Within the study of a defect (r2SCAN, against HSE06's band edges), an interstitial H atom (H_{i}) in BeSiAs2 (Pmc21, no. 26) is found to have a defect formation energy for a midgap Fermi level, minimized over the allowed atomic chemical potentials of 2.11 eV. Within DFT-r2SCAN, Li4Cu2SbAsS8 (P1, no. 1) is found to have a shear modulus G of 19 GPa and an elastic modulus of 50 GPa.